Simulation summary

We ran optB86b-vdW on a parallel bilayer of MoSi2N4 midway between AbBcBbA BcCaCcB and AbBcBbA CaAbAaC stacking (under a vertical pressure of 8 GPa, sites lettered from the bottom, anions in capitals) (remark: not checked against measurements) and found that its energy (enthalpy) relative to AbBcBbA BcCaCcB stacking is 38.26 meV per unit cell and its interlayer spacing between the facing atomic planes is 2.642 Å.